Compound & Space group & Method & Softest optical mode frequency at q = 0 (negative if unstable) [cm⁻¹] \\
\hline
O6 Pb2 Sn1 Ti1 & Amm2 & SevenNet-l3i5 (machine-learned potential) & 42.85 \\